Q: What does r²SCAN give for Sb substituting for N in β-trisilicon tetranitride (on the N site with 3 Si neighbours at a mean 1.74 Å, net spin 0 μB at charge 0 and 1 μB at charge -1) (remark: it has rearranged away from the named sites; one charge is never the lowest (negative U); such values missed their lab check)?
A: The full width at half maximum of the emission band at 0 K for hole capture at charge -1 is 0.70 eV.

Task: estimate the DD-r2SCAN result for Sr substituting for Ga in alpha-gallium mononitride (net spin 1 μB at charge 0 and 0 μB at charge -1) (remark: such values missed their lab check).
Answer: full width at half maximum of the emission band at 0 K for electron capture at charge 0 0.40 eV

Task: estimate the HISS result for Cu substituting for Si in quartz (silicon(IV) oxide) (space group P3221) (net spin 3 μB at charge 0 and 2 μB at charge -1) (remark: such values missed their lab check).
Answer: full width at half maximum of the emission band at 0 K for electron capture at charge 0 0.57 eV and full width at half maximum of the emission band at 0 K for hole capture at charge -1 0.55 eV

Task: estimate the HSE06 result for Ni on Si's site in 4H-SiC (space group P63mc) (on the hexagonal site of Si, net spin 1 μB at charge +1 and 2 μB at charge 0) (remark: such values missed their lab check).
Answer: full width at half maximum of the emission band at 0 K for electron capture at charge +1 0.35 eV

Task: estimate the HISS result for a pair made of La substituting for Hf and a H interstitial in monoclinic hafnium(IV) oxide (space group P21/c) (net spin 0 μB at charge 0 and 1 μB at charge -1) (remark: one charge is never the lowest (negative U); the host also self-traps holes; such values missed their lab check).
Answer: full width at half maximum of the emission band at 0 K for hole capture at charge -1 0.55 eV

Task: estimate the HISS result for a pair made of a substitutional Bi dopant and a substitutional Zn dopant in c-elemental silicon (net spin 1 μB at charge 0 and 0 μB at charge -1) (remark: such values missed their lab check).
Answer: full width at half maximum of the emission band at 0 K for electron capture at charge 0 0.17 eV

Task: estimate the DD-r2SCAN result for a H interstitial in baddeleyite (zirconium(IV) oxide) (net spin 0 μB at charge +1 and 1 μB at charge 0) (remark: one charge is never the lowest (negative U); the host also self-traps holes; such values missed their lab check).
Answer: full width at half maximum of the emission band at 0 K for hole capture at charge 0 0.56 eV

Q: What does DD-r2SCAN give for Cu substituting for Ga in monoclinic gallium sesquioxide (on the Ga site with 6 O neighbours at a mean 2.00 Å, net spin 2 μB at charge 0 and 1 μB at charge -1) (remark: such values missed their lab check)?
A: The full width at half maximum of the emission band at 0 K for electron capture at charge 0 is 0.59 eV.

Task: estimate the r²SCAN result for interstitial Au in alpha-Al2O3 (space group R-3c) (net spin 0 μB at charge +3 and 1 μB at charge +2, in a metastable form at charge +2) (remark: the same atoms are lower as another defect; such values missed their lab check).
Answer: full width at half maximum of the emission band at 0 K for electron capture at charge +3 0.66 eV

Q: What does DD-r2SCAN give for an O monovacancy in ordered Hf0.5Zr0.5O2 (space group Pc) (on the O site with 2 Hf + 2 Zr neighbours at a mean 2.19 Å, net spin 1 μB at charge +1 and 0 μB at charge 0, in a metastable form at charge +1) (remark: the host also self-traps holes; such values missed their lab check)?
A: The full width at half maximum of the emission band at 0 K for hole capture at charge 0 is 0.49 eV.